Calculated properties

Pt (Fm-3m), Ar on Pt's site at the 1/2⟨110⟩ 60° dislocation, Burgers vector 1/2⟨110⟩, line along ⟨110⟩, glide plane (111), one defect per 8.3 Å of line by PBEsol => distance from Ar to its nearest atom (in the bulk) 2.78 Å, Löwdin charge of Ar (in the bulk) 0.24 e